{"formula": "CoPdAu", "sg": "P4/nmm", "xc": "DFT-r2SCAN", "ε″ (interband, 0.5 eV)": 62, "ε″ (interband, 0.75 eV)": 56, "ε″ (interband, 1 eV)": 40, "ε″ (interband, 1.25 eV)": 33, "ε″ (interband, 1.5 eV)": 27, "ε″ (interband, 2 eV)": 17}